Simulation summary

Task: estimate the r2SCAN+rVV10 result for an O vacancy near the interface of GeO2 on Ge(001) (5.1 Å into the amorphous GeO2 from interface 2, total charge 0, reaction: Ge-Ge + H2O → Ge-OH + H-Ge) (remark: one path at one site in one model; may include a change elsewhere in the stack; not checked against measurements).
Answer: reaction energy (negative = exothermic) -0.58 eV

Q: What does r2SCAN+rVV10//rev-vdW-DF2 give for Ta(CH3)3Cl2* → Ta(CH3)2Cl2* + CH3* on Ta-precovered, Al-terminated Al3Ta(110) (17.9 Ta/nm²) (1.4 nm² cell) (remark: the same calculation in rev-vdW-DF2 missed its lab check on clean surfaces' barriers; it may split as it lands; DFT didn't follow the whole path; further bonds break past the saddle)?
A: The Ea from the adsorbed reactant is 0.32 eV.

Q: What does PBEsol on HSE06 geometries give for the Zn–Cr complex (Zn_Si–Cr_i) in Si (charge 0, spin 2, about Cs symmetry, nucleus: Zn with 4 Si at 2.28 to 2.53 Å and 1 Cr at 2.45 Å, part of the defect, 2.45 Å from the atom with the most spin)?
A: The ⁶⁷Zn quadrupolar coupling constant CQ is -39.6 MHz and the spin density integrated over the atom's Voronoi cell is 0.004 electrons.

Q: What does PBEsol ΔSCF on r2SCAN+rVV10 geometries give for a surface N atom (bonded to 2 Si, and to Si of the adsorbate; 0.2 Å below the adsorbate-free surface's top heavy atom) beside reacted SiH2I2 (split into H2ISi (on N and Si) and I (on Si)) on bare β-Si3N4(0001) (coverage 0.67 per nm²) (remark: its lab check passed, but had no case like this; the surface is metastable, as it has a lower form; other products may be lower)?
A: The N 1s binding energy (referenced to the vacuum level of the adsorbate-free surface, calibrated to one measured line) is 403.59 eV and the nitrogen 1s core-electron binding energy shift (ΔCEBE) from the same level in the substrate is 0.78 eV.

Q: What does r2SCAN+rVV10 give for the reaction Ge-Ge + H2 → Ge-H + H-Ge of one molecule with one Ge-Ge bond in non-crystalline GeSe (at one 2.55 Å bond picked as typical, with the attacked Ge bonded to 2 Se and 2 Ge, and the leaving Ge to 3 Se and 1 Ge at angles of 105°, 115° and 132° to the bond, before the molecule comes) (remark: a learned potential made the glass)?
A: The Bader charge on Ge at the site of attack is 0.51 e and the net Bader charge on the departing Ge is 0.76 e.

Q: What does PW6B95-D3(BJ)//ωB97X-D3(BJ) give for the reactant complex of the gas-phase oxidative addition Rh(acac) + HBr → RhH(acac)Br (triplet; acac: acetylacetonate) (remark: not checked against measurements; a ground state's spin is unsure)?
A: The relative enthalpy ΔH at 298 K (isolated reactants taken as zero) is -61.0 kJ/mol.

Task: estimate the PBEsol on HSE06 geometries result for substitutional Mo on the Ti site (Mo_Ti) in rutile (TiO2) (charge +1, spin 1/2, about Cs symmetry, nucleus: O with 1 Mo at 1.79 Å and 2 Ti at 2.15 Å, 1.79 Å from the atom with the most spin) (remark: its structure isn't quite that of the measured centre).
Answer: Fermi contact hyperfine coupling a_iso of ¹⁷O 2.65 MHz, ¹⁷O anisotropic hfi parameter (A∥ − a)/2 1.62 MHz, electric quadrupole interaction constant eQV_zz/h of O-17 0.11 MHz and spin density integrated over the atom's Voronoi cell -0.014 electrons

Task: estimate the r²SCAN result for intermetallic FeAl (space group Pm-3m) (in tension along [111], other stresses relaxed) (remark: a lower, probably false magnetic state was set aside; run without spin, though a magnetic state lies lower at the highest stress).
Answer: deformation energy ΔE at 15% strain in tension 194.5 meV per atom